Simulation summary

r²SCAN gives MgCuAuGa in F-43m an Im ε_inter at ħω = 0.5 eV of 30, an Im ε_inter at ħω = 0.75 eV of 22, an Im ε_inter at ħω = 1 eV of 8.8, an Im ε_inter at ħω = 1.25 eV of 6.9, an Im ε_inter at ħω = 1.5 eV of 8.7 and an Im ε_inter at ħω = 2 eV of 30.
r²SCAN predicts that Y₂MgSi₂ in P4/mbm has a DOS at the Fermi level of 0.29 per eV per atom.
r²SCAN gives Ni₃Pt in Pmm2 a DOS at the Fermi level of 1.19 per eV per atom.
r²SCAN gives Sr₂InSn₄ in P2₁/m a C44 of 6.0 GPa, a C55 of 20.3 GPa, a C66 of 9.4 GPa, a C15 of -1.5 GPa, a C25 of 4.9 GPa and a C35 of -1.9 GPa.
r²SCAN predicts that CrFeGaC in P-3m1 has a formation energy per atom of 0.02 eV/atom.
r2SCAN+rVV10 gives YAlSe₃ in Pm a mean Bader atomic volume of yttrium of 15.8 Å^3, a mean Bader atomic volume of aluminum of 6.2 Å^3 and a mean Bader atomic volume of selenium of 38.5 Å^3.
r²SCAN predicts that Nb₂Fe₃Cu in P6₃/mmc has a mean Bader atomic volume of niobium of 15.0 Å^3, a mean Bader atomic volume of iron of 12.7 Å^3 and a mean Bader atomic volume of copper of 12.8 Å^3.
r2SCAN+rVV10 gives C₇H₇BN₂O in P2₁/c an electron effective mass for density of states calculations of 11 m_e, an effective density of states for electrons at T = 300 K of 8.7e+20 per cm³, an energy separation between the two lowest conduction bands of 0.00 eV, a valence-band hole effective mass of 2.9 m_e, a hole DOS mass mdh of 4.0 m_e and an effective density of states for holes at T = 300 K of 2e+20 per cm³.